Compound & Space group & Case & Method & Remark & Result & observed \\
\hline
Ti$_3$Co$_8$Al & Pmmm, no. 47 & - & SOGGA & - & net spin moment 0.10 μB per atom & - \\
Cs4Rb2SbBi & P-6m2 & neutral Rb vacancy (9-fold site), 32-atom cell, from the pure elements & DFT (LDA) & doubtful: it includes the strain energy of another functional's geometry & E$_{form}$ 1.32 eV & - \\
Zr$_8$Ge$_2$C$_3$N$_3$ & P-3m1, no. 164 & - & DFT (r2SCAN) & - & a 3.307 Å; length of lattice vector c 24.28 Å & - \\
L12 Ni$_3$Fe & Pm-3m, no. 221 & - & hybrid DFT (HSE06) & - & N(E) within ~0.4 eV of E$_F$ 0.262 states/eV per atom; electron spin polarization in an energy window around E$_F$ -13.36 %; largest atomic spin magnetic moment 3.524 μB & ordered moment = 2.99 μB (Cu3Au type, for Fe, ordered state) \\